First-principles data

crystal, system, theory, remark, "E_B^F(Hf 4f, solid) − E_B^V(Hf 4f, HfF₄ gas) [eV]"
amorphous HfO₂ sandwiched between TiN(001) electrodes with 5.2 additional O atoms/nm², Hf atom (bonded to 7 O at 2.07 to 2.36 Å; 2.9 Å from the defect's centre; 2.7 Å into the amorphous HfO2 from the electrode's outer plane) at O on N's site (in the electrode's outer plane) in a stack, LAK ΔSCF on r²SCAN geometries, "atoms' shifts narrowly missed their lab check; one small model of the interface; the stack has a lower, rebuilt form; the oxide's binding energies are probably too high", -8.33